DFT results

compound & symmetry & theory & K$_{0}$ [GPa] \\
\hline
KCuO$_{2}$ & Pmmm, no. 47 & r²SCAN+U & 63 \\
RhTiTaO$_{6}$ & P4$_{2}$nm, no. 102 & r²SCAN+U & 243 \\
HgGaGeSi4As3 & P1 & r²SCAN+rVV10 & 78 \\
Na$_{4}$Li$_{2}$Fe$_{3}$(PO$_{4}$)$_{4}$ & P$\bar{1}$, no. 2 & r²SCAN+U & 79 \\
TaNb5InSb & Cmmm & r2SCAN & 173 \\
Ag2InGaTe4 & I-4 & r2SCAN & 44 \\
CrVO$_{2}$ClF & I4/m, no. 87 & r²SCAN+U & 58 \\
Zr$_{2}$CN & R$\bar{3}$m, no. 166 & r2SCAN & 247 \\
Sc3ReOs2Ge2B & Amm2 & r2SCAN & 182 \\
SrMgAl$_{4}$C$_{4}$ & P2/m, no. 10 & r2SCAN & 130 \\
Sb4O4BrF3 & Pm & r²SCAN+rVV10 & 26 \\
LuScAl2O6 & Pmn21 & r2SCAN & 225 \\